| Crystal | Space group | Case | Functional | Remark | Result |
|---|---|---|---|---|---|
| cubic diamond (C) | - | S(C), net spin moment: 1 μB for charge +1, 0 μB for charge 0 | DD-r2SCAN | - | (0/1+) level relative to the valence band maximum 4.01 eV; donor ionization energy (0/1+) 1.57 eV |
| β-Ga2O3 | C2/m | N(O)–Zr(Ga), lowest-energy configuration for each charge state | DFT-HSE06 | the pair may not be bound; not checked against measurements | (1+/2+) level relative to the valence band maximum 1.40 eV; pressure coefficient of the energy separation from the VBM up to the (+2/+1) level -3 meV/GPa; ∂(E_CBM − ε(+2/+1))/∂P 50 meV/GPa |
| one Sb atom incorporated in the a-SiC:H network with 42% H | - | mean over the most stable site of each cell | r2SCAN+rVV10 on r2SCAN geometries | not checked against measurements; the glass is a bond-switching model | (0/1+) level relative to the valence band maximum 0.63 eV; acceptor ionization energy (1−/0) 1.90 eV |
| Ru_i in amorphous SrTiO3 | - | mean over the most stable site of each cell | DFT-r2SCAN | not checked against measurements; a learned potential made the glass | (3+/4+) level relative to the valence band maximum 0.83 eV; (2+/3+) level relative to the valence band maximum 1.66 eV; (1+/2+) level relative to the valence band maximum 2.07 eV; (0/1+) level relative to the valence band maximum 2.49 eV |
| Si-I | - | Sb(Si)–Te(Si), lowest-energy configuration for each charge state | DD-r2SCAN | the pair may not be bound | (1+/2+) level relative to the valence band maximum 0.27 eV; pressure coefficient of the energy separation from the VBM up to the (+2/+1) level -10 meV/GPa; ∂(E_CBM − ε(+2/+1))/∂P -7 meV/GPa |
| GaInO4Zn | P2/m | Si(Ga)–V(Ga), cation-ordered cell, M = 1 μB at charge +1, M = 0 μB at charge 0 | HISS | one charge is never the lowest (negative U); this method missed its lab check | (0/1+) level relative to the valence band maximum 2.16 eV; donor ionization energy (0/1+) 1.88 eV |
| B4 OZn | - | Pb(Zn), net spin moment: 1 μB for charge +1, 0 μB for charge 0 | DFT-HSE06 | - | (0/1+) level relative to the valence band maximum 1.50 eV; donor ionization energy (0/1+) 1.05 eV |
| zincblende SeZn | - | Re(Zn) | DFT-HSE06 | spin-orbit coupling matters here, and is left out; less sure for a partly filled d or f shell; the host's gap may be too narrow | (1+/2+) level relative to the valence band maximum 0.46 eV; (1+/2+) level's depth below the conduction band minimum 1.96 eV; (0/1+) level relative to the valence band maximum 1.48 eV; donor ionization energy (0/1+) 0.94 eV |
| zircon (O4SiZr) | - | N(O), total magnetization (μB): 0 for q = +5, 1 for q = +4, metastable minimum for q = +4 | HISS | it has rearranged away from the named sites; the same atoms are lower as another defect; an unsure charge correction; this method missed its lab check | (4+/5+) level relative to the valence band maximum 2.63 eV; (4+/5+) level's depth below the conduction band minimum 4.78 eV |
| 3R-MoS2 | R3m | Rh(Mo) | r2SCAN+rVV10 with HSE06 band edges | less sure for a partly filled d or f shell; a charge may not be stable | (2−/1−) level relative to the valence band maximum 1.35 eV; (2−/1−) level's depth below the conduction band minimum 0.07 eV |
| BiSbTe3 | P2/m | Nb(Sb), alloy with ordered site occupancies | DD-RSH-CAM | an unsure finite-size correction; spin-orbit coupling matters here, and is left out; less sure for a partly filled d or f shell; a charge may not be stable; this method missed its lab check | (1+/2+) level relative to the valence band maximum 0.01 eV; (1+/2+) level's depth below the conduction band minimum 0.46 eV; (0/1+) level relative to the valence band maximum 0.15 eV; donor ionization energy (0/1+) 0.32 eV; acceptor ionization energy (1−/0) 0.41 eV; (1−/0) level's depth below the conduction band minimum 0.06 eV |
| cubic AsB | F-43m | Cr(B), net spin moment: 3 μB for charge 0, 4 μB for charge -1 | DFT-HSE06 | - | acceptor ionization energy (1−/0) 1.12 eV; (1−/0) level's depth below the conduction band minimum 0.70 eV |
| A-type La2O3 | - | Fe(La), net spin moment: 5 μB for charge 0, 4 μB for charge -1 | HISS | this method missed its lab check | acceptor ionization energy (1−/0) 3.40 eV; (1−/0) level's depth below the conduction band minimum 2.49 eV |
| CN4Si2 | Aea2 | Mn(Si) | DD-RSH-CAM | less sure for a partly filled d or f shell; the carriers may be the host's own; a charge may not be stable; this method missed its lab check | (1+/2+) level relative to the valence band maximum 0.78 eV; (1+/2+) level's depth below the conduction band minimum 6.68 eV |
| Al8SbAs7 | F-43m | Ir on Al's site, an ordered alloy, on the 16e site with 3 As + 1 Sb neighbours at a mean 2.49 Å | DD-RSH-CAM | spin-orbit coupling matters here, and is left out; less sure for a partly filled d or f shell; a charge may not be stable | (1+/2+) level relative to the valence band maximum 0.18 eV; (1+/2+) level's depth below the conduction band minimum 1.61 eV |
| zinc-blende InP | F-43m | Pd on In's site, net spin 2 μB at charge +1 and 3 μB at charge 0 | DFT-HSE06 | the same atoms are lower as another defect; the spin is unsure | (0/1+) level relative to the valence band maximum 0.11 eV; donor ionization energy (0/1+) 1.24 eV |
| PbZrO3 | Pbam | Re on Pb's site, on the 4h site with 8 O neighbours at a mean 2.73 Å | DFT-HSE06 | spin-orbit coupling matters here, and is left out; less sure for a partly filled d or f shell; the host's gap is unsure | (2−/0) level relative to the valence band maximum 3.07 eV; (2−/0) level's depth below the conduction band minimum 0.86 eV; (3−/2−) level relative to the valence band maximum 3.08 eV; (3−/2−) level's depth below the conduction band minimum 0.84 eV |
| alpha-Al2O3 | R-3c | interstitial Ta, net spin 1 μB at charge +4 and 0 μB at charge +3 | DD-r2SCAN | the same atoms are lower as another defect; an unsure charge correction | (3+/4+) level relative to the valence band maximum 4.82 eV; (3+/4+) level's depth below the conduction band minimum 5.33 eV |
| HfZrO4 | Pc | W on Hf's site next to interstitial H, net spin 2 μB at charge +1 and 1 μB at charge 0, in a metastable form at charge 0 | HISS | this method missed its lab check | (0/1+) level relative to the valence band maximum 5.62 eV; donor ionization energy (0/1+) 0.87 eV |
| orthorhombic S3Sb2 | - | Mo(Sb), 4c Wyckoff site, 5 S neighbors, mean distance 2.70 Å | r2SCAN+rVV10 with HSE06 band edges | less sure for a partly filled d or f shell; the carriers may be the host's own | (2−/0) level relative to the valence band maximum 1.46 eV; (2−/0) level's depth below the conduction band minimum 0.37 eV |
| cassiterite (O2Sn) | - | Ca(Sn), net spin moment: 2 μB for charge 0, 1 μB for charge -1 | DFT-HSE06 | - | acceptor ionization energy (1−/0) 0.89 eV; (1−/0) level's depth below the conduction band minimum 1.97 eV |
| 2H-Se2W | P6_3/mmc | Ta(W) | DFT-HSE06 | spin-orbit coupling matters here, and is left out; may be too deep; less sure for a partly filled d or f shell; this method missed its lab check | acceptor ionization energy (1−/0) 0.15 eV |
| sphalerite (SZn) | - | W(Zn) | DFT-HSE06 | spin-orbit coupling matters here, and is left out; less sure for a partly filled d or f shell; the host's gap may be too narrow | (1+/2+) level relative to the valence band maximum 1.51 eV; (1+/2+) level's depth below the conduction band minimum 1.86 eV; (0/1+) level relative to the valence band maximum 2.41 eV; donor ionization energy (0/1+) 0.97 eV; acceptor ionization energy (1−/0) 3.26 eV; (1−/0) level's depth below the conduction band minimum 0.12 eV |
| zincblende CdTe | F-43m | Au(i) | DD-RSH-CAM + a hydrogenic model with r2SCAN's band mass | a lower state may be missing; spin-orbit coupling matters here, and is left out; less sure for a partly filled d or f shell; this method missed its lab check | (0/1+) level relative to the valence band maximum 1.95 eV; donor ionization energy (0/1+) 0.01 eV |
| Ni atom dissolved interstitially in amorphous SiOCN with 11% H content | - | mean over the most stable site of each cell | HSE06 on r2SCAN geometries | not checked against measurements; the glass is a bond-switching model | (1+/2+) level relative to the valence band maximum 1.13 eV; (0/1+) level relative to the valence band maximum 2.42 eV |
| wurtzite AlN | P63mc | Li on Al's site, net spin 1 μB at charge -1 and 0 μB at charge -2 | HISS | this method missed its lab check | (2−/1−) level relative to the valence band maximum 2.27 eV; (2−/1−) level's depth below the conduction band minimum 4.35 eV |
| ordered Mg0.25Zn0.75Se | P-43m | Ag(i), alloy with ordered site occupancies | HSE06 + a hydrogenic model with r2SCAN's band mass | a lower state may be missing; less sure for a partly filled d or f shell; the host's gap may be too narrow; this method missed its lab check | (0/1+) level relative to the valence band maximum 2.61 eV; donor ionization energy (0/1+) 0.03 eV |
| monoclinic As2Se3 | P21/c | Cd on As's site, on the 4e site with 3 Se neighbours at a mean 2.42 Å | r2SCAN+rVV10 with HSE06 band edges | a charge may not be stable; this method missed its lab check | (1+/3+) level relative to the valence band maximum 0.14 eV; (1+/3+) level's depth below the conduction band minimum 1.86 eV |
| Zn4SeS3 | P-43m | Ge on Se's site, an ordered alloy | DD-RSH-CAM | - | (0/1+) level relative to the valence band maximum 1.53 eV; donor ionization energy (0/1+) 2.18 eV; acceptor ionization energy (1−/0) 2.23 eV; (1−/0) level's depth below the conduction band minimum 1.48 eV; (2−/1−) level relative to the valence band maximum 2.96 eV; (2−/1−) level's depth below the conduction band minimum 0.75 eV |
| tetragonal O3PbTi | P4mm | Pt(Pb) | DFT-HSE06 | spin-orbit coupling matters here, and is left out; less sure for a partly filled d or f shell; a charge may not be stable; the host's gap is unsure | (1+/4+) level relative to the valence band maximum 0.02 eV; (1+/4+) level's depth below the conduction band minimum 3.10 eV |
| Pb on Te's site in free-standing monolayer 2H-MoTe2 | - | - | r2SCAN+rVV10 | such values missed their lab check | (0/1+) level relative to the valence band maximum 0.00 eV; donor ionization energy (0/1+) 1.18 eV; ε(+1/0) − E_vac -5.08 eV; acceptor ionization energy (1−/0) 0.85 eV; (1−/0) level's depth below the conduction band minimum 0.33 eV; ε(0/-1) − E_vac -4.23 eV |
| alpha-quartz O2Si | P3_221 | S(O)–Zr(Si), lowest-energy configuration for each charge state | DD-r2SCAN | not checked against measurements | (1+/2+) level relative to the valence band maximum 3.03 eV |